Compound & Symmetry & Theory & Remark & Highest zone-center phonon [cm⁻¹] \\
\hline
RbNb4O5F & P4/mmm & SevenNet-l3i5 (machine-learned potential) & without LO-TO splitting & 560 \\